{"compound": "Pd2CuSn", "space_group": "Pmmm", "system": "gold at the palladium position (site 3 of 5), 12.5% Au doping", "method": "r2SCAN meta-GGA", "a-axis lattice constant [angstrom]": 4.030, "length of lattice vector b [angstrom]": 7.626, "unit cell dimension c [angstrom]": 8.140, "average distance from the impurity site to the 12 nearest atoms [angstrom]": 2.858, "change in cell volume per atom [%]": 1.516}